DFT results

| compound | space group | system | functional | remark | result |
|---|---|---|---|---|---|
| GaAgPt₂ | P4/mmm | - | GGA-PBEsol | - | density of states within about 0.4 eV of the Fermi level 0.250 states/eV per atom |
| GeSi5C5Sn | P3m1 | at 20 GPa | BLYP | - | density of states within about 0.4 eV of the Fermi level 0.119 states/eV per atom |
| Cu₂GeSe₃ | P31m | - | GGA-PBEsol | - | density of states within about 0.4 eV of the Fermi level 0.458 states/eV per atom; elastic constant C11 80.55 GPa; elastic constant C12 74.78 GPa; elastic constant C13 45.30 GPa; elastic constant C33 120.5 GPa; elastic constant C44 12.28 GPa |
| SnPd₂Ca | C2/m | - | HISS | - | density of states within about 0.4 eV of the Fermi level 0.382 states/eV per atom |
| Cd₃SeTe₂ | C2/c | - | LDA | - | density of states within about 0.4 eV of the Fermi level 0.350 states/eV per atom |
| HfTe₃ | P2₁/m | - | LDA | - | density of states within about 0.4 eV of the Fermi level 0.344 states/eV per atom |
| ordered MoPtSe₃.₅Te₀.₅ | P3m1 | - | r2SCAN+rVV10 | doubtful: a missing or small moment may come from starting with too little spin, or none | density of states within about 0.4 eV of the Fermi level 0.469 states/eV per atom |
| Ga₂Ni₄AgCo | I4/mmm | - | WC | - | density of states within about 0.4 eV of the Fermi level 0.993 states/eV per atom; spin polarisation near the Fermi level -51.45 %; largest spin moment on one atom 1.435 μB |
| Ti4Ta4SiGe3 | Amm2 | -2.4% biaxial strain in the (100) plane | optB88-vdW | - | density of states within about 0.4 eV of the Fermi level 0.592 states/eV per atom |
| AgCu₄ | C2/m | - | HSE | - | density of states within about 0.4 eV of the Fermi level 0.239 states/eV per atom; highest zone-centre vibration of the computed cell 226.4 cm⁻¹ |
| Mo₂TaN₃ | R32 | - | OFR2 | - | density of states within about 0.4 eV of the Fermi level 0.510 states/eV per atom; energy of mixing from MoN and TaN in the P-6m2 structure -0.862 meV/atom |
| NiRh₃La₂ | R3̄m | - | HSE | - | density of states within about 0.4 eV of the Fermi level 0.454 states/eV per atom |
| monoclinic Nb₆C₅ | - | - | LDA | - | density of states within about 0.4 eV of the Fermi level 0.361 states/eV per atom |
| Sc2InP | C2/m | - | LDA | - | density of states within about 0.4 eV of the Fermi level 0.559 states/eV per atom |
| B2 AlSc | Pm3̄m | - | vdW-DF-C09 | - | density of states within about 0.4 eV of the Fermi level 0.500 states/eV per atom |
| Lu₃YSb₂Te₂ | Cm | - | HISS | - | density of states within about 0.4 eV of the Fermi level 0.333 states/eV per atom; energy of mixing from Y2SbTe and Lu2SbTe in the R-3m structure -0.431 meV/atom |
| MoFe₅Ge₂ | P4̄m2 | - | r2SCAN+rVV10 | - | density of states within about 0.4 eV of the Fermi level 0.605 states/eV per atom; spin polarisation near the Fermi level 0.96 %; largest spin moment on one atom 2.832 μB |
| BaCdPt2In | F222 | - | HSE | - | density of states within about 0.4 eV of the Fermi level 0.406 states/eV per atom; highest zone-centre vibration of the computed cell 156.8 cm⁻¹ |
| ordered W₀.₇₅Mo₁.₂₅Ta | Imm2 | - | AM05 | - | density of states within about 0.4 eV of the Fermi level 0.513 states/eV per atom |
| 4Hb-TaS₂ | P6₃/mmc | -0.5% biaxial strain in the (0001) plane | r2SCAN+D3(BJ)-ATM | - | density of states within about 0.4 eV of the Fermi level 0.507 states/eV per atom; energy relative to the unstrained cell 0.762 meV/atom; mean in-plane stress, positive in tension -1.282 GPa |
| BiGa₄Sb₃ | P4̄3m | - | r²SCAN | - | density of states within about 0.4 eV of the Fermi level 0.037 states/eV per atom; highest zone-centre vibration of the computed cell 214.6 cm⁻¹; energy of mixing from GaSb and GaBi in the F-43m structure 5.667 meV/atom |
| VNbTa₂S₈ | Pmm2 | - | r2SCAN+D3(BJ) | - | density of states within about 0.4 eV of the Fermi level 0.299 states/eV per atom; spin polarisation near the Fermi level -32.95 %; largest spin moment on one atom 1.340 μB |
| Pd₃Pt₆ScY₂ | C2/m | +0.75% biaxial strain in the (010) plane | HSE | - | density of states within about 0.4 eV of the Fermi level 0.473 states/eV per atom; energy relative to the unstrained cell 1.782 meV/atom; mean in-plane stress, positive in tension 2.350 GPa |
| ZnMoV₂ | Immm | - | BEEF-vdW | - | density of states within about 0.4 eV of the Fermi level 1.032 states/eV per atom |
| Pb₃SnLa₄O₄ | I4mm | - | GAM | doubtful | density of states within about 0.4 eV of the Fermi level 0.430 states/eV per atom |
| AgPt₂Pd₂Sr | Imm2 | - | GAM | - | density of states within about 0.4 eV of the Fermi level 0.633 states/eV per atom; highest zone-centre vibration of the computed cell 210.0 cm⁻¹ |
| VTa | P4/nmm | 2 + 2 superlattice | HSE | - | density of states within about 0.4 eV of the Fermi level 1.158 states/eV per atom |
| L12-ordered NiPt₃ | - | - | r²SCAN | - | density of states within about 0.4 eV of the Fermi level 1.204 states/eV per atom; spin polarisation near the Fermi level -40.49 %; highest zone-centre vibration of the computed cell 224.6 cm⁻¹; largest spin moment on one atom 1.052 μB |
| NiCo₂Si₃P₆ | C2 | +1.2% biaxial strain in the (010) plane | r²SCAN | - | density of states within about 0.4 eV of the Fermi level 0.466 states/eV per atom; energy relative to the unstrained cell 2.167 meV/atom; mean in-plane stress, positive in tension 1.789 GPa |
| ZrV₄S₅Se₅ | P3m1 | - | r²SCAN | - | density of states within about 0.4 eV of the Fermi level 0.525 states/eV per atom; spin polarisation near the Fermi level 80.62 %; largest spin moment on one atom 1.270 μB |
| Ni₂MoV₅ | P4̄m2 | - | GGA-PBEsol | - | density of states within about 0.4 eV of the Fermi level 1.314 states/eV per atom; shear modulus (Hill average) 101.5 GPa; Young's modulus (Hill average) 264.7 GPa; highest zone-centre vibration of the computed cell 314.4 cm⁻¹; energy of mixing from V3Ni and Mo3Ni in the Pm-3n structure 3.191 meV/atom; Poisson's ratio (Hill average) 0.304 |
| YB | P2₁/m | - | MS-PBEl | - | density of states within about 0.4 eV of the Fermi level 0.640 states/eV per atom |